Calculations on orthorhombic BaIrO2 in Cmcm with DFT-PBEsol yield a DOS within ~0.2 eV of EF of 0.389 states/eV per atom.

With DFT-PBEsol, we obtain for orthorhombic ScSi in Pnma a DOS within ~0.2 eV of EF of 0.498 states/eV per atom.

With DFT (LDA), we obtain for hexagonal MgTi2B6 in P6/mmm (at the lattice parameters of MgSc2B6) a DOS within ~0.2 eV of EF of 0.247 states/eV per atom.

With vdW-DF3-opt2, we obtain for rhombohedral Sr2CuZn in R3m (+2.4% [11-20] uniaxial strain) a DOS within ~0.2 eV of EF of 0.672 states/eV per atom and an average Fermi velocity of 4.979 10⁵ m/s.

With TASK, we obtain for BaAuSn in P63/mmc (+1.5% biaxial strain in the (11-20) plane, other dimensions held) a DOS within ~0.2 eV of EF of 0.902 states/eV per atom.

With DFT (r2SCAN), we obtain for trigonal Hf2C in P-31m (at the lattice parameters of Ta2C) a DOS within ~0.2 eV of EF of 0.813 states/eV per atom.

Calculations on tetragonal SnGeTe in P4/nmm with DFT-PBEsol yield a DOS within ~0.2 eV of EF of 0.408 states/eV per atom.

Calculations on rhombohedral SrIrZn2 in R3m with SCAN yield a DOS within ~0.2 eV of EF of 0.484 states/eV per atom and an average Fermi velocity of 4.420 10⁵ m/s.

Calculations on orthorhombic Zn3Ag in Cmmm with rev-vdW-DF2 yield a DOS within ~0.2 eV of EF of 0.259 states/eV per atom and an average Fermi velocity of 10.79 10⁵ m/s.

With hybrid DFT (HSE06), we obtain for tetragonal HfTiAgCu in P4mm a DOS within ~0.2 eV of EF of 0.442 states/eV per atom and an average Fermi velocity of 4.716 10⁵ m/s.

Calculations on tetragonal Ti5Ru3 in P4/mmm with vdW-DF-C09 yield a DOS within ~0.2 eV of EF of 0.696 states/eV per atom.

With MS-B86bl, we obtain for rhombohedral Hf2Si3C4Ge in R3m (under 6 GPa pressure) a DOS within ~0.2 eV of EF of 0.295 states/eV per atom.

Calculations on TiCuZn in P4mm with AM05 yield a DOS within ~0.2 eV of EF of 0.952 states/eV per atom.

With DFT (LDA), we obtain for cubic Y2CuGa in Fm-3m a DOS within ~0.2 eV of EF of 0.863 states/eV per atom and an average Fermi velocity of 2.147 10⁵ m/s.

With mBEEF, we obtain for tetragonal Hf2GaSb3 in P-4m2 (at the lattice parameters of Hf2SnSb3) a DOS within ~0.2 eV of EF of 0.438 states/eV per atom.

Calculations on tetragonal WPtAu in P4/nmm with vdW-DF3-opt1 yield a DOS within ~0.2 eV of EF of 0.435 states/eV per atom.

With r2SCAN+SOC, we obtain for L12 TiCo3 in Pm-3m (remark: doubtful) a DOS within ~0.2 eV of EF of 0.836 states/eV per atom, a largest on-site spin moment of 1.268 μB and a maximum magnitude of the site-projected orbital moment of 0.056 μB.

With DFT (r2SCAN), we obtain for trigonal NiRhAl2 in P3m1 (at the lattice parameters of NiCuAl2) a DOS within ~0.2 eV of EF of 0.570 states/eV per atom, an average Fermi velocity of 4.218 10⁵ m/s, an orientationally averaged unscreened plasma frequency of 5.259 eV, an intraband plasma energy for polarisation parallel to the basal plane of 5.865 eV, a Drude ħω_p (c-axis component) of 3.766 eV and a directionally averaged resistivity–mean free path product of 9.374 10⁻¹⁶ Ω m².

With DFT (LDA), we obtain for hexagonal Nb4ZnGeC2 in P-6m2 (at the lattice parameters of Nb4AlGeC2) a DOS within ~0.2 eV of EF of 0.430 states/eV per atom.

Calculations on cubic CoIn in Pm-3m with hybrid DFT (HSE06) yield a DOS within ~0.2 eV of EF of 0.519 states/eV per atom, a spin polarization near the Fermi level of -53.37 % and a largest on-site spin moment of 1.855 μB.

With PBEsol+SOC, we obtain for cubic MnRhPtAl in F-43m a DOS within ~0.2 eV of EF of 0.509 states/eV per atom, a largest on-site spin moment of 3.675 μB and a maximum magnitude of the site-projected orbital moment of 0.038 μB.

In the lab, unstrained YNiO3 (monoclinic perovskite, P21/c) shows an ordered moment of 0.7 μB (for Ni, Ni4+ site of charge-disproportionated structure). With PBEsol+U, we obtain for rhombohedral YNiO3 in R-3c (at the lattice parameters of LaNiO3) a DOS within ~0.2 eV of EF of 0.136 states/eV per atom, a spin polarization near the Fermi level of 100 % and a largest on-site spin moment of 1.208 μB.

With vdW-DF-cx, we obtain for tetragonal Ti4IrCu3 in P4mm a DOS within ~0.2 eV of EF of 0.704 states/eV per atom.

Calculations on PtSnO in P3m1 with r2SCAN+rVV10 yield a DOS within ~0.2 eV of EF of 0.328 states/eV per atom and an average Fermi velocity of 3.512 10⁵ m/s.

Calculations on hexagonal Zr2Ga in P63/mmc with DFT-PBEsol yield a DOS within ~0.2 eV of EF of 0.940 states/eV per atom, an orientationally averaged unscreened plasma frequency of 4.152 eV, an intraband plasma energy for polarisation parallel to the basal plane of 3.454 eV, a Drude ħω_p (c-axis component) of 5.277 eV, a directionally averaged resistivity–mean free path product of 11.02 10⁻¹⁶ Ω m² and a ρλ perpendicular to the c-axis of 15.37 10⁻¹⁶ Ω m².

With r2SCAN+SOC, we obtain for PtGe2 in Fm-3m a DOS within ~0.2 eV of EF of 0.359 states/eV per atom.

Calculations on monoclinic Ag4AuSn in C2 (ε = -3.6% along [001], all other strain components zero) with BEEF-vdW yield a DOS within ~0.2 eV of EF of 0.294 states/eV per atom and a stress along the uniaxial loading direction (positive for tension) of -4.672 GPa.

Calculations on orthorhombic MgScInZn in Pmmm with OFR2 yield a DOS within ~0.2 eV of EF of 0.498 states/eV per atom and an average Fermi velocity of 6.274 10⁵ m/s.

With hybrid DFT (HSE06), we obtain for orthorhombic Ru2CuAl3 in Amm2 a DOS within ~0.2 eV of EF of 0.281 states/eV per atom, a modulus of rigidity (Hill average) of 92.53 GPa, a Hill-averaged Young's modulus of 236.3 GPa, a νH of 0.277, a speed of sound (longitudinal, polycrystalline) of 6.485 km s⁻¹ and a transverse elastic wave velocity in the polycrystal of 3.602 km s⁻¹.

Calculations on ZrCdIn2 in P4/mmm with TM yield a DOS within ~0.2 eV of EF of 0.300 states/eV per atom.

Calculations on AsTe2 in P-3m1 with hybrid DFT (HSE06) yield a DOS within ~0.2 eV of EF of 0.594 states/eV per atom and an average Fermi velocity of 9.648 10⁵ m/s.

Calculations on trigonal ordered PtSi0.5Ge1.5 in P3m1 with MS0 yield a DOS within ~0.2 eV of EF of 0.384 states/eV per atom.